First-principles data

According to Boltzmann equation in the hybrid HSE06, VMgO$_3$ (Cmcm, orthorhombic) (remark: without scattering by spins) has a ratio of the best direction's lattice thermal conductivity to the worst's at 300 K by the Boltzmann equation in HSE06 of 1.28, a lattice thermal conductivity in its worst direction at 300 K by the Boltzmann equation in HSE06 of 13.22 W/(m K), a mean lattice thermal conductivity at 300 K by the Boltzmann equation in HSE06 of 15.61 W/(m K) and a mean lattice thermal conductivity in HSE06 at 300 K in grains of 50 nm of 7.1 W/(m K).
According to Boltzmann equation in the hybrid HSE06, RhNiLiF$_6$ (P4$_2$nm, tetragonal) (remark: without scattering by spins) has a ratio of the best direction's lattice thermal conductivity to the worst's at 300 K by the Boltzmann equation in HSE06 of 1.10, a lattice thermal conductivity in its worst direction at 300 K by the Boltzmann equation in HSE06 of 5.88 W/(m K) and a mean lattice thermal conductivity at 300 K by the Boltzmann equation in HSE06 of 6.08 W/(m K).
According to Boltzmann equation in the hybrid HSE06, AlFeTeO$_6$ (P-31c, trigonal) (remark: without scattering by spins) has a ratio of the best direction's lattice thermal conductivity to the worst's at 300 K by the Boltzmann equation in HSE06 of 1.24, a lattice thermal conductivity in its worst direction at 300 K by the Boltzmann equation in HSE06 of 9.48 W/(m K) and a mean lattice thermal conductivity in HSE06 at 300 K of 11.0 W/(m K).
At the Boltzmann equation in the hybrid HSE06 level, GdNbO4 (C2/c) (remark: without scattering by spins) shows a ratio of the best direction's lattice thermal conductivity to the worst's at 300 K by the Boltzmann equation in HSE06 of 1.36, a lattice thermal conductivity in its worst direction at 300 K by the Boltzmann equation in HSE06 of 3.51 W/(m K), a mean lattice thermal conductivity at 300 K by the Boltzmann equation in HSE06 of 4.24 W/(m K) and a mean lattice thermal conductivity in HSE06 at 300 K in grains of 50 nm of 2.9 W/(m K).
At the Boltzmann equation in the hybrid HSE06 level, double perovskite MoMnBa$_2$O$_6$ (Fm-3m, cubic) (remark: without scattering by spins) shows a ratio of the best direction's lattice thermal conductivity to the worst's at 300 K by the Boltzmann equation in HSE06 of 1.00, a lattice thermal conductivity in its worst direction at 300 K by the Boltzmann equation in HSE06 of 3.22 W/(m K) and a mean lattice thermal conductivity in HSE06 at 300 K of 3.22 W/(m K).
According to Boltzmann equation in the hybrid HSE06, orthorhombic holmium copper sulfide (Ho₂CuS) (Cmcm, #63) (remark: without scattering by electrons; metallic, and in good metals electrons carry most of the heat; the lattice part leaves out scattering by electrons, so may be too high) has a ratio of the best direction's lattice thermal conductivity to the worst's at 300 K by the Boltzmann equation in HSE06 of 3.54, a lattice thermal conductivity in its worst direction at 300 K by the Boltzmann equation in HSE06 of 1.96 W/(m K) and a mean lattice thermal conductivity in HSE06 at 300 K of 5.13 W/(m K).
At the Boltzmann equation in the hybrid HSE06 level, GeSi7 (P-43m) shows a ratio of the best direction's lattice thermal conductivity to the worst's at 300 K by the Boltzmann equation in HSE06 of 1.00, a lattice thermal conductivity in its worst direction at 300 K by the Boltzmann equation in HSE06 of 70.88 W/(m K), a mean width of the phonons, as a share of their frequency, in HSE06 at 300 K of 0.3 % and a mean lattice thermal conductivity at 300 K by the Boltzmann equation in HSE06 of 70.88 W/(m K).
Experimentally, CdTe (sphalerite, F-43m) has a thermal conductivity of 5.85 W/(m K) (300 K). According to Boltzmann equation in the hybrid HSE06, CdTe (P63mc) has a ratio of the best direction's lattice thermal conductivity to the worst's at 300 K by the Boltzmann equation in HSE06 of 1.12, a lattice thermal conductivity in its worst direction at 300 K by the Boltzmann equation in HSE06 of 4.67 W/(m K), a mean width of the phonons, as a share of their frequency, in HSE06 at 300 K of 2.3 % and a mean lattice thermal conductivity at 300 K by the Boltzmann equation in HSE06 of 5.03 W/(m K).
At the Boltzmann equation in the hybrid HSE06+D3 level, Sn$_2$Te$_3$ (R-3m, rhombohedral) (remark: without scattering by electrons; metallic, and in good metals electrons carry most of the heat; the lattice part leaves out scattering by electrons, so may be too high) shows a ratio of the best direction's lattice thermal conductivity to the worst's at 300 K by the Boltzmann equation in HSE06 of 1.47, a lattice thermal conductivity in HSE06 at 300 K in the worst direction of 1.82 W/(m K) and a mean lattice thermal conductivity at 300 K by the Boltzmann equation in HSE06 of 2.39 W/(m K).
According to Boltzmann equation in the hybrid HSE06, Cr3BO6 (Pnma) (remark: without scattering by spins) has a ratio of the best direction's lattice thermal conductivity to the worst's at 300 K by the Boltzmann equation in HSE06 of 1.08, a lattice thermal conductivity in HSE06 at 300 K in the worst direction of 32.03 W/(m K) and a mean lattice thermal conductivity at 300 K by the Boltzmann equation in HSE06 of 33.51 W/(m K).
According to Boltzmann equation in the hybrid HSE06, InCuF$_6$ (R-3, rhombohedral) (remark: without scattering by spins) has a ratio of the best direction's lattice thermal conductivity to the worst's at 300 K by the Boltzmann equation in HSE06 of 1.45, a lattice thermal conductivity in its worst direction at 300 K by the Boltzmann equation in HSE06 of 4.98 W/(m K) and a mean lattice thermal conductivity in HSE06 at 300 K of 5.71 W/(m K).
According to Boltzmann equation in the hybrid HSE06, V$_4$SrO$_{10}$ (P-1, triclinic) (remark: without scattering by spins) has a ratio of the best direction's lattice thermal conductivity to the worst's at 300 K by the Boltzmann equation in HSE06 of 2.27, a lattice thermal conductivity in its worst direction at 300 K by the Boltzmann equation in HSE06 of 1.45 W/(m K) and a mean lattice thermal conductivity in HSE06 at 300 K of 2.6 W/(m K).